DFT results

1. orthorhombic ordered SnZnTe₀.₇₅Se₁.₂₅ (No. 35), Cmm2 order with 42% unlike pairs: r²SCAN+rVV10 D(E) averaged from about 0.4 eV below to about 0.4 eV above E_F 0.109 states/eV per atom
2. tetragonal Ba₂Nb₅O₉ (No. 123), +2.25% biaxial strain in the (100) plane: v2-sregTM D(E) averaged from about 0.4 eV below to about 0.4 eV above E_F 0.205 states/eV per atom